Simulation summary

When monoclinic (H$_{3}$O)Sc(H$_{5}$O$_{2}$)F$_{5}$·2H$_{2}$O (Pc) is calculated with r2SCAN+rVV10, the shortest O–H distance is 0.98 angstrom, the shortest H–F distance is 1.50 angstrom and the shortest Sc–F distance is 1.99 angstrom.
We ran r2SCAN+rVV10 on La6Bi3As2Se (C2/m) and found that its occupation n_5d per La atom is 2.0, its occupation n_4f per La atom is 0.2, its occupied La 4f band center relative to the Fermi level is -1.78 eV, its occupation n_6s per Bi atom is 1.6, its occupied Bi 6s band center relative to the Fermi level is -10.54 eV and its occupation n_6p per Bi atom is 3.7.
When orthorhombic Ir$_{6}$ZnGa$_{5}$ (Cmmm) is calculated with r2SCAN, the R(450 nm) is 46 %, the R(550 nm) is 46 %, the R(633 nm) is 49 % and the R(650 nm) is 49 %.
When orthorhombic CsHSi$_{2}$O$_{5}$ (Pnma) is calculated with r2SCAN shifted to the HSE06 gap, the direct absorption onset at α = 1 μm⁻¹ is 7.38 eV, the calculated optical absorption onset relative to E$_{g}$ is 0.78 eV, the direct absorption onset at α = 10 μm⁻¹ is 8.66 eV, the direct optical absorption coefficient α at λ = 589 nm is 0.00 per μm and the ideal solar conversion efficiency of a 0.5 micron thick PV cell without phonon-assisted absorption is 0.0 %.
When tetragonal Ba$_{2}$IrPtGe (P4/nmm) is calculated with r2SCAN, the calculated band gap E$_{g}$ is 0.00 eV.
We ran r2SCAN on hexagonal SrCaSn (P$\bar{6}$2m) and found that its shortest Ca–Sn distance is 3.22 angstrom and its shortest Sr–Sn distance is 3.57 angstrom.
We ran r2SCAN on ErFe4Al9Si6 (P42/nmc) and found that its 400–700 nm absorption cross section per volume of a sphere in water in the small-particle limit is 7.5 μm²/μm³ and its 700–1350 nm absorption cross section per volume of a sphere in water in the small-particle limit is 2.6 μm²/μm³.
When monoclinic Mg$_{3}$Si$_{2}$As$_{4}$ (C2/c) is calculated with HSE06, the calculated band gap E$_{g}$ is 1.19 eV.
We ran r2SCAN on tetragonal Co$_{4}$Ni$_{4}$Pt (I4/mmm) and found that its volume per atom is 11.2 A^3/atom.
We ran r2SCAN on tetragonal BaCa$_{4}$Au$_{4}$ (P4$_{2}$/n) and found that its ρλ along the worst axis is 35.8 ×10⁻¹⁶ Ω m².
When orthorhombic Ge$_{2}$(BF$_{4}$)F$_{3}$ (Pnma) is calculated with r2SCAN+rVV10, the average Bader charge of Ge is 1.59 e, the average Bader charge of B is 2.52 e and the average Bader charge of F is -0.81 e.
When hexagonal TiNbCAs (P$\bar{6}$m2) is calculated with r2SCAN, the 400–700 nm absorption cross section per volume of a sphere in water in the small-particle limit is 13 μm²/μm³ and the 700–1350 nm absorption cross section per volume of a sphere in water in the small-particle limit is 4.1 μm²/μm³.
When Ba8Ag5Au (I-4) is calculated with r2SCAN, the average Bader charge of Ba is 1.08 e, the average Bader charge of Ag is -1.41 e and the average Bader charge of Au is -1.62 e.
We ran r2SCAN on tetragonal Hf$_{4}$ZrZn$_{5}$ (P4/mmm) and found that its electric field gradient V$_{zz}$ at Zr is -0.64 ×10²¹ V/m², its Zr-site field-gradient asymmetry parameter is 0.00, its Zr quadrupolar coupling constant C$_{Q}$ (absolute value) is 2.71 MHz and its frequency of the uppermost Zr NQR line is 0.813 MHz.
We ran r2SCAN on tetragonal Ce$_{2}$PtIn$_{8}$ (P4/mmm) and found that its abs(m$_{spin}$) on Ce (SOC) is 0.96 Bohr magnetons.
When LaNiSn (Pnma) is calculated with r2SCAN, the mean imaginary part of the interband dielectric function from 800 to 2500 nm is 24.